Simulation summary

When Ba3Ti3O8 (space group P-1) is calculated with r2SCAN+U shifted to the HSE06 gap, the n (λ = 589 nm, E at 50° to a) is 1.92, the refractive index at 589 nm in a direction 35° from the b axis is 2.15 and the refractive index at 33° from [001] at a wavelength of 589 nm is 3.05.
We ran r2SCAN meta-GGA on Mn(BH4)2 (manganese borohydride) (space group I4_1/acd) and found that its mean Mn Bader volume is 12.0 Å³, its mean B Bader volume is 3.6 Å³ and its mean H Bader volume is 8.8 Å³.
We ran r2SCAN meta-GGA on La4Co3Al16 (space group P4/mmm) and found that its La 5d electron count per atom (filled states) is 2.8, its occupied La 5d band centre relative to EF is -2.39 eV, its La 4f electron count per atom (filled states) is 0.2, its occupied La 4f band centre relative to EF is -1.45 eV, its Co 3d electron count per atom (filled states) is 8.0 and its occupied Co 3d band centre relative to EF is -1.61 eV.
When MnRh5Zn4 (space group P4/mmm) is calculated with r2SCAN meta-GGA, the E_f is -0.44 eV/atom.
When Rb3Cd2MnCl9 (space group P-3m1) is calculated with r2SCAN+U+rVV10, the VB1–VB2 splitting in the spin channel of the VBM is 0.21 eV.
When Mn3Fe2Sb(PO4)6 (space group P1) is calculated with r2SCAN+U, the second-order elastic constant C44 is 50.0 GPa, the second-order elastic constant C55 is 49.7 GPa, the second-order elastic constant C66 is 37.2 GPa, the second-order elastic constant C14 is 1.8 GPa, the second-order elastic constant C15 is 12.7 GPa and the second-order elastic constant C16 is -3.8 GPa.
We ran r2SCAN meta-GGA on Ca2Pt3Al9 (space group Cmcm) and found that its interband contribution to ε2 at 0.5 eV is 25, its interband contribution to ε2 at 0.75 eV is 18, its interband contribution to ε2 at 1 eV is 10, its interband contribution to ε2 at 1.25 eV is 4.7, its interband contribution to ε2 at 1.5 eV is 11 and its interband contribution to ε2 at 2 eV is 24.
We ran r2SCAN+rVV10 on ordered SnSe0.75S0.25 (space group Pm) and found that its hole effective mass along [010] is 0.24 mₑ, its hole effective mass at 7° from the a axis is 0.48 mₑ and its effective hole mass along a direction tilted 7° from the normal to the a–b plane is 2.8 mₑ.